DFT results

Calculations on Ba₂ZrPbO₆ (P4/mmm) with HSE06@PBE yield a computed energy gap of 1.64 eV.
Calculations on P (Cmce) (+0.8% biaxial strain in the (010) plane) with PBE+D3(BJ) yield an average DOS within approximately ±0.2 eV of the Fermi level of 0.041 states/eV per atom, an elastic strain energy of 1.077 meV/atom and an avg. in-plane stress (+ = tension) of 1.338 GPa.
Calculations on a two-dimensional crystal of ordered PbS₀.₅Se₀.₅ (+1% biaxial strain in its plane) with LDA (VWN) (remark: doubtful) yield an orientationally averaged effective hole mass (harmonic average) of 0.185 m0.
Calculations on ScIrSi₃ (I4mm) with r²SCAN yield an average DOS within approximately ±0.2 eV of the Fermi level of 0.280 states/eV per atom.
Calculations on CaSnO2 (P4mm) with HSE06@PBE yield a computed Eg (direct) of 2.446 eV.
With r²SCAN, we obtain for Y₄AsO₄Cl (P2/m) (-0.5% uniaxial strain along [010]) a unit-cell parameter a of 6.618 Å, a b-axis length of 3.820 Å, a c of 6.790 Å, a density of 5.127 g/cm^3, an average nearest-neighbor distance of 2.377 Å and a d_min(Y–first shell) of 2.227 Å.
Calculations on monoclinic CoGe with GGA-PBEsol yield an average DOS within approximately ±0.2 eV of the Fermi level of 0.564 states/eV per atom.
With LDA, we obtain for ordered W₀.₇₅Mo₀.₂₅S₂ (Imm2) (+1.5% biaxial strain in the (010) plane) an orientationally averaged effective hole mass (harmonic average) of 0.590 m0.